compound  space group  case  theory  volume [Å³/atom]
Zn$_6$VNb  P4/mmm  +1.5% biaxial strain in the (001) plane  PBE  14.8